- interstitial hydrogen in amorphous indium tin zinc oxide (In:Sn:Zn = 3:1:2), 145-atom supercell, sample 2: HSE06 + transition-state theory with r2SCAN prefactors (remark: a learned potential made the glass; the activation energy is too high, to judge by measurements on In-Ga-Zn oxides) log D (base 10, D in cm²/s) for the +1 charge state at 100 °C -15.1, log D (base 10, D in cm²/s) for the +1 charge state at 200 °C -12.4, log D (base 10, D in cm²/s) for the +1 charge state at 300 °C -10.6, log D (base 10, D in cm²/s) for the +1 charge state at 400 °C -9.4
- interstitial H in amorphous In-Ga-Sn oxide (In:Ga:Sn = 4:1:1), 155-atom sample no. 6: HISS + transition-state theory with r2SCAN prefactors (remark: a learned potential made the glass; the activation energy is too high, to judge by measurements on In-Ga-Zn oxides) log D (base 10, D in cm²/s) for the +1 charge state at 100 °C -22.8, log D (base 10, D in cm²/s) for the +1 charge state at 200 °C -18.3, log D (base 10, D in cm²/s) for the +1 charge state at 300 °C -15.3, log D (base 10, D in cm²/s) for the +1 charge state at 400 °C -13.1
- interstitial hydrogen in amorphous indium hafnium zinc oxide (In:Hf:Zn = 3:1:2), 145-atom supercell, sample 6: r2SCAN + transition-state theory (remark: a learned potential made the glass; the activation energy is too high, to judge by measurements on In-Ga-Zn oxides; corrected for the glass's own relaxation) log D (base 10, D in cm²/s) for the +1 charge state at 100 °C -23.2, log D (base 10, D in cm²/s) for the +1 charge state at 200 °C -18.4, log D (base 10, D in cm²/s) for the +1 charge state at 300 °C -15.4, log D (base 10, D in cm²/s) for the +1 charge state at 400 °C -13.2
- an O vacancy in amorphous Ga-Zn oxide (Ga:Zn = 1:5), 150-atom sample no. 7: r2SCAN + transition-state theory (remark: a learned potential made the glass; not checked against measurements; corrected for the glass's own relaxation) log10 of the defect diffusion coefficient in cm²/s at 100 °C, with the Fermi level at the CBM and trapping at charge 0 -21.2, log10 of the defect diffusion coefficient in cm²/s at 200 °C, with the Fermi level at the CBM and trapping at charge 0 -17.0, log10 of the defect diffusion coefficient in cm²/s at 300 °C, with the Fermi level at the CBM and trapping at charge 0 -14.2, log10 of the defect diffusion coefficient in cm²/s at 400 °C, with the Fermi level at the CBM and trapping at charge 0 -12.3